First-principles data

compound	space group	system	functional	average surface stress (f_xx + f_yy)/2 (positive in tension) [N/m]
A15 Cr3Si (111) surface	-	terminated by half a plane of Cr over Si	r²SCAN	-1.2
MnWB (001) surface	Pnma	terminated by Mn over B	r²SCAN	3.6
AgTlS (100) surface	Pnma	terminated by half a plane of Tl over S	r²SCAN	0.2
CsCl-type AlRu (111) surface	-	terminated by half a plane of Ru over Al	r²SCAN	1.3